Sc2Hf2Zr (R-3m), (0001) surface, 13.0 Å film | HSE06 (remark: doubtful: it includes the strain energy of another functional's geometry) | surface energy: 2.17 J/m²
Zn3MgSeTe3 (No. 8), (010) slab, film 4.3 angstroms in thickness | r2SCAN | surface energy: 0.25 J/m²
GaNiRuMg (No. 216), (110) slab, film 6.3 angstroms in thickness | r²SCAN+rVV10 | surface energy: 2.00 J/m²
Cu6NiPt5 (No. 71), (001) slab, film 17.1 angstroms in thickness | r2SCAN (remark: doubtful: it includes the strain energy of another functional's geometry) | surface energy: 1.89 J/m²